Simulation summary

Calculations on fluorine interstitial in low-density a-InGaZnO<sub>4</sub> with a density of 5.53 g cm⁻³ with DFT-r2SCAN (remark: a learned potential made the glass; not checked against measurements; a lower hop is often missed; one hop doesn't show how mobile it is) yield a std. dev. over sites of the minimum single-hop F migration energy, charge state -1 of 0.43 eV. Calculations on H interstitial in an amorphous In-Nb mixed oxide (In:Nb = 5:1 by moles of metal) with HISS (remark: a learned potential made the glass; not checked against measurements) yield a SD over sites of the lowest one-hop proton transfer barrier to another O, charge state +1 of 0.31 eV. With DD-PBE0, we obtain for Cl on O's site in amorphous In-Ga oxide (In:Ga = 1:5) (remark: a learned potential made the glass; not checked against measurements; a lower hop is often missed; one hop doesn't show how mobile it is; the sites that gave a value needn't be typical) a std. dev. over sites of the minimum single-hop Cl migration energy, charge state +1 of 0.68 eV. Calculations on chlorine interstitial (Cl_i) in amorphous In<sub>2</sub>O<sub>3</sub> with DD-PBE0 (remark: a learned potential made the glass; not checked against measurements; a lower hop is often missed; one hop doesn't show how mobile it is) yield a std. dev. over sites of the minimum single-hop Cl migration energy, charge state -1 of 0.58 eV.